Calculated properties

## hydroxylated (001) surface of monoclinic ZrO2, bearing 7.5 bridging OH groups per square nanometre, reaction O-H* + AlEt3 → O-AlEt2* + C2H6 (first ligand exchange), 1.07 nm² cell
HSE06-D3(BJ)//r2SCAN+rVV10 results
remark: r2SCAN+rVV10 missed its lab check on barriers; the path ends above the lowest product, and the step's own rise may be far lower
overall activation energy, largest rise from any state to a later one, with desorption included: 0.37 eV

## zinc-blende AlP (F-43m), Sr on Al's site
r2SCAN with HSE06 band edges results
remark: this method missed its lab check
q_max (stable charge states): 1 e
minimum stable charge q_min: -1 e

## monoclinic HfO2 (P21/c), pair made of N replacing O and Ta replacing Hf, on the O site with 4 Hf neighbours at a mean 2.20 Å, net spin 1 μB at charge +1 and 0 μB at charge 0, in a metastable form at charge +1
HISS results
remark: one charge is never the lowest (negative U); such values missed their lab check
emission FWHM at 0 K for electron capture in charge state +1: 0.56 eV

## adsorbate-free Rh(111) surface, ordered monolayer of the carboxylic acid C7HF5O2 (R-COOH → RCOO* + ½ H2, R = pentafluorophenyl), 3.22 molecules per nm², 2 per cell
r2SCAN+rVV10 on rev-vdW-DF2 geometries results
remark: not checked against measurements
average reaction energy per adsorbate (uncoated surface and gas as reference, negative = favourable): -1.58 eV
work function Φ of the uncoated substrate: 5.24 eV

## reaction Al(CH3)* → Al* + CH3* on Al-terminated Al3Ti(110) precovered with 5.7 Al(CH3) per nm², 1.4 nm² cell
RPBE//rev-vdW-DF2 results
remark: the layer has a lower arrangement that the search missed; the barrier may be too high, as the path starts above the reactants' lowest state; the saddle has no imaginary mode on a rigid slab; the search may have missed a lower arrangement of the layer
forward barrier Ea,fwd, referenced to the adsorbed reactant: 0.66 eV
transition-state energy relative to that on the clean surface, both referenced to the gas phase: 0.04 eV

## interstitial O near the interface of Al2O3 on 4H-SiC(0001), 0.4 Å into the amorphous Al2O3 from interface 2, the C face, (000-1), of 4H-SiC against Al2O3, bonded to 3 Si at charge +2, bonded to 2 Al + 1 C at charge -2
HSE results
remark: one site in one model
net spin magnetic moment in charge state 0: 0.00 μ_B
d(O–C), shortest bond of the O atom, q = 0: 1.425 Å
IAO charge of the O atom, charge state 0: -0.68 e

## polar orthorhombic (Pca21) HfO2 with Pr on 18.8% of the cation sites and compensating vacancies on 4.69% of the O sites, stress-free, one quasi-random Hf26Pr6O61 cell, single domain, axis 1 the long one and 3 along the polarization as counted from fluorite
LDA results
remark: not checked against measurements; the polar phase is strongly distorted
e33: -0.86 C/m2
e31: -0.66 C/m2
e32: -0.47 C/m2
e15: 0.12 C/m2
e24: 0.47 C/m2

## gas-phase electron-attachment dissociation of PCl2[N(SiMe3)2] into PCl2 + [N(SiMe3)2]⁻, hmds: bis(trimethylsilyl)amido
r2SCAN-D4//ωB97X-D3(BJ) results
remark: not checked against measurements
minimum energy thermochemically required for the reaction at 0 K: 0.89 eV

## 4H-SiC(0001) with one OH on every top-layer Si atom, ordered monolayer of the silanetriol C12H25F3O3Si (O-H* + R-Si(OH)3 → O-Si(OH)2R* + H2O, R = 12,12,12-trifluorododecyl), 4.88 molecules per nm², 2 per cell
optB88-vdW on rev-vdW-DF2 geometries results
remark: not checked against measurements; on the hexagonally stacked one of this polytype's two terraces; the silanes aren't cross-linked
average reaction energy per adsorbate (uncoated surface and gas as reference, negative = favourable): -1.16 eV

## surface reaction SiH3CH3* → CH3* + SiH3* over Si-terminated tetragonal WSi2(112) pre-covered by 14.5 Si atoms per square nanometre, 1.24 nm² cell
harmonic transition-state theory on rev-vdW-DF2 results
remark: this method missed its lab check on clean surfaces' barriers; the surface itself rearranges; the layer rearranges into a lower form than its reference; the search may have missed a lower arrangement of the layer
log10 of the probability of reaction per surface impingement from the gas at 300 °C: -14.2

## V_O near the a-La2O3/a-HfO2 interface, 1.2 Å into the amorphous La2O3 from interface 1, at a site bonded to 1 Hf + 3 La
HSE results
remark: one site in one model; includes a wider rearrangement of the stack; not converged with the cell's size; a lower structure may be missing; this method missed its lab check
defect level (+2/+1) above EV of a-La2O3: 3.37 eV
EC − Et (+2/+1, a-La2O3): 1.35 eV
defect level (+2/+1) above EV of a-HfO2: 4.06 eV
EC − Et (+2/+1, a-HfO2): 1.49 eV

## hexagonal tungsten carbide (WC) (P-6m2), Cl interstitial defect, most stable site, Cl takes a site of C and pushes that atom out, Cl next to 6 W and 9 C, host C displaced off the lattice sites
r²SCAN results
Bader charge on Cl: -0.85 e
V_Bader(Cl): 12.4 Å^3